When BaSc$_{2}$Te$_{4}$ (Pnma, #62) is calculated with DFT-r2SCAN, the volume per atom is 32 A^3/atom.

We ran r2SCAN+rVV10 on cubic SmRh(111)/tetragonal WSi$_{2}$(101) and found that its W$_{sep}$ is 3.78 J m-2, its smallest cross-interface atomic separation is 2.31 Å and its work function of SmRh minus that of WSi$_{2}$ is -1.42 eV.